B13C2 [R-3m] by r²SCAN -> a-axis length 5.646 angstrom, c 12.09 angstrom [expt.: a = 5.67, c = 12.19 Å (rhombohedral, hexagonal axes)]
hexagonal RhAl2(10-10) slab [P-62m], 12.3 Å thick by r²SCAN -> density of electronic states g(E) within roughly 0.2 eV on either side of the Fermi level 0.408 states/eV per atom
orthorhombic perovskite ZnGeO3 by LDA -> calculated lowest direct band-gap energy E_dir 2.105 eV
orthorhombic Co5CuAl6 [Cmmm] by SevenNet-l3i5 (machine-learned potential) -> mean atomic volume 11.9 Å³ per atom
monoclinic AgNCO [P2_1/m], W at the Ag position, site fraction 1/8 by r2SCAN+D3(BJ)-ATM -> total spin moment per cell 5 μ_B, maximum local spin moment 2.213 μ_B
orthorhombic YAgSi(001) slab [Pnma], 11.9 Å thick by HSE06 -> WF 2.79 eV
BaSrZnAs2 [Cmc21], neutral As vacancy (8-fold site), 30-atom cell by HSE06 -> calculated widest DOS gap near the Fermi level E_F 0.431 eV, calculated energy separation between the highest filled and lowest empty states 0.251 eV, total spin moment per cell 1 μ_B, maximum local spin moment 0.112 μ_B
orthorhombic Ni2SnSb(100) slab [Pbcm], 7.9 Å thick by mBEEF -> WF 4.70 eV
hexagonal Y2Co12P7 [P-6], Se at the P position (site 1 of 3), site fraction 1/14 by r²SCAN (remark: doubtful: the cells may differ in a second way, such as a distortion that only some of them made, so their differences needn't come from the stated change) -> density of electronic states g(E) within roughly 0.4 eV on either side of the Fermi level 0.473 states/eV per atom, spin polarization ratio near the Fermi energy 20.40 %, total spin moment per cell 12.53 μ_B, maximum local spin moment 1.263 μ_B
monoclinic Ti4Ta4W3(100) slab [C2/m], 14.4 Å thick by optPBE-vdW (remark: doubtful: it includes the strain energy of another functional's geometry) -> specific surface energy 2.12 J m⁻²
tetragonal HfIr2In(100) slab [I4/mmm], 6.4 Å thick by PBEsol -> specific surface energy 2.21 J m⁻²
RuOsTe4 [P2/m], (110) surface, 6.4 Å film by HSE06 -> calculated band gap 0.00 eV
orthorhombic LaIr2SiGe [I2_12_12_1] by r²SCAN -> ρ 11.40 g/cm3, mean NN distance 2.609 angstrom, a-axis length 5.999 angstrom, b-axis length 6.014 angstrom, c 20.15 angstrom, average distance from Ge to its 4 nearest neighbors 2.498 angstrom
VTa2NbC4 [I-4m2], neutral Nb vacancy, 32-atom cell, from the pure elements by r²SCAN -> E_f 4.51 eV
cubic Ti6PtAu [Pm-3] by SG4 -> density of electronic states g(E) within roughly 0.4 eV on either side of the Fermi level 1.188 states/eV per atom
triclinic Ba3Pt4Zn7 [P-1], neutral Zn self-interstitial, pure-element reservoirs, 28-atom supercell by BEEF-vdW (remark: doubtful: it includes the strain energy of another functional's geometry) -> E_f 0.60 eV
WB4 [P63/mmc], neutral B interstitial, 40-atom cell, W-rich by HSE06 (remark: doubtful: it includes the strain energy of another functional's geometry) -> E_f 4.20 eV
Pt7AlGe2 [I4/mmm], (100) surface, 4.0 Å film by r²SCAN -> WF 5.06 eV
rhombohedral ordered In0.5Ga1.5NSb [R3m], neutral Ga vacancy (next to 4 Sb), pure-element reservoirs, 32-atom supercell by HSE06 (remark: doubtful: it includes the strain energy of another functional's geometry) -> E_f -0.38 eV
orthorhombic Ca2PtO4 [Cmmm], neutral Ca vacancy, pure-element reservoirs, 28-atom supercell by HSE06 (remark: doubtful: it includes the strain energy of another functional's geometry) -> E_f 8.89 eV
tetragonal Ni2CuIn(100) slab [I-4m2], 9.3 Å thick by PBEsol -> WF 4.58 eV
CsKUBr6 [F-43m] by PBEsol+U -> net magnetic moment μ 0.22 μB per atom
cubic Mo3Pb [Pm-3n] by MS-PBEl -> calculated band gap 0.00 eV
BaB2HfO6 [R-3], Ti substituting for Hf, 1 in 4 by r²SCAN -> a-axis length 5.131 angstrom, c 16.72 angstrom, mean dopant–neighbour distance over the 6 closest atoms 1.966 angstrom, relative change in mean atomic volume -1.732 %